First-principles data

Calculations on Hg₃Cd₂S₂Te₃ (Imm2) (external pressure of 4.5 GPa) with r²SCAN yield a distance from Hg to its farthest first-shell neighbor of 3.068 Å and a ΔV/V of -6.830 %. Calculations on ZnHg₄Se₄Te (Imm2) (+2% equibiaxial strain in (001)) with r²SCAN yield a distance from Hg to its farthest first-shell neighbor of 2.816 Å and a strain component in the direction normal to (001) of -2.897 %.